Computed values

1. monoclinic C5F2BrI2N [#14]: r2SCAN+D3(BJ) mean electron effective mass 1.89 m_e